Calculated properties

| formula | symmetry | system | functional | remark | result |
|---|---|---|---|---|---|
| amorphous SiO2 on amorphous InGaZnO4 | - | O atom (bonded to 1 H at 1.02 Å, 1 Si at 1.67 Å and 1 In at 2.14 Å; bonded to the added H; 1.3 Å into the amorphous SiO2 from the interface) at an O vacancy with added 2 H (charge +4; 0.8 Å into the amorphous SiO2 from the interface) in a stack | HSE06 ΔSCF | atoms' shifts narrowly missed their lab check; one small model of the interface; includes a wider rearrangement of the stack; the passivant doesn't stay bonded at the defect; includes this model's interface dipole | ΔBE(O 1s) vs. the interior mean of defect-free amorphous InGaZnO4 4.18 eV |
| polar orthorhombic (Pca21) ZrO2 with Lu on 6.25% of the cation sites and Ta on 6.25% of the cation sites | - | stress-free, one quasi-random Zr28Lu2Ta2O64 cell, uniform polarization reversal with the polar and spacer layers swapping roles | DFT-r2SCAN | the same calculation in r2SCAN+rVV10 missed its lab check; another path to the same state is lower; real films switch at far lower fields | intrinsic coercive field from the maximum slope of the switching path, forward 11.2 MV/cm; backward-switching intrinsic E_c, from the steepest gradient of the energy–polarization path 11.6 MV/cm |
| gaseous CoCl2(NMe3) | - | - | PBE0-D3(BJ) | - | shortest Co-Cl bond length (center to ligand) 2.141 angstrom; longest Co–Cl distance from central atom to ligand 2.160 angstrom; Co-N bond length (central atom to ligand) 2.076 angstrom; IAO charge on the central Co 1.17 e; net Bader charge on the Co center 1.16 e |
| Si | Fd-3m | zinc interstitial at the 90° Shockley partial, Burgers vector 1/6⟨112⟩, line along ⟨110⟩, glide plane (111), core structure: glide set, with the double-period reconstruction, one defect per 15.4 Å of line | dielectric-dependent r2SCAN hybrid on r2SCAN geometries | the same calculation in r2SCAN missed its lab check | segregation energy from the bulk (charge state +1) to the dislocation core (charge state 0), Fermi level at mid-gap, sign chosen so that positive means attraction 1.06 eV |
| α-cristobalite SiO2(101) surface with a single-silanol density of 4.9 nm⁻² | - | reaction O-WCl4* + H2O → O-WCl3(OH)* + HCl (co-reactant's ligand exchange; following O-H* + WCl5 → O-WCl4* + HCl; the grafted W is bonded to one O and one OH of the surface), 1.63 nm² cell | transition-state theory on r2SCAN+rVV10 | this method missed its lab check on barriers; the products lie above the transition state; the saddle may be that of another motion | log₁₀ of the rate of crossing the barrier from the gas, per free site, in s⁻¹, at p = 1 Torr and T = 400 °C 4.5; log10 of the rate coefficient in s⁻¹ for crossing the barrier out of the adsorbed state at 100 °C -0.4; log10 of the rate coefficient in s⁻¹ for crossing the barrier out of the adsorbed state at 200 °C 2.5; log10 of the rate coefficient in s⁻¹ for crossing the barrier out of the adsorbed state at 300 °C 4.3; log10 of the rate coefficient in s⁻¹ for crossing the barrier out of the adsorbed state at 400 °C 5.7 |
| silicon nitride wet-etch step in which aqueous HF with acetic acid breaks the Si-N bond of the model cluster Si(NH2)2F-NHSiH3 | - | 3 further explicit waters, etchant at 1 mol/L, its parts already together, associative path | PBE0-D3(BJ)/SMD//B3LYP-D4 | this method missed its lab check; in ωB97M-V/SMD it lies below a neighboring minimum, so is no barrier from that side | first transition-state free energy referenced to the reactants at infinite separation (silicon–fluorine bond formation, 25 °C) 9.3 kJ/mol; Gibbs energy ΔG of transition state 2 (transfer of hydrogen) relative to the infinitely separated reactants at 25 °C -55.7 kJ/mol; Gibbs free energy change at 25 °C from the separated reactants to transition state 4 (H-transfer step) -79.8 kJ/mol |
| Ru→Ni substitution (Ru in place of Ni) at the Σ3 (111)[1-10] symmetric tilt GB in CsCl-structure NiAl | - | substituting for Ni 1.2 Å from the boundary plane, one solute atom per 0.57 nm² | DFT-r2SCAN | not checked against measurements | E_seg vs. substitutional solute in bulk NiAl (E_seg < 0: segregation favored) 0.64 eV |
| (110)-oriented W with a (2×1) superstructure of O in threefold hollows (one O per two surface W atoms) | - | (cyclopentadienyl)tris(dimethylamido)hafnium adsorbed, 1.13 nm² cell | r2SCAN+rVV10 | crowded by its periodic images | shortest distance from the molecule's Hf to the surface's O 2.24 angstrom; shortest distance from the molecule's N to the surface's W 2.26 angstrom; maximum Hf-N bond elongation upon adsorption 17 %; Bader net charge of the adsorbate 0.31 e |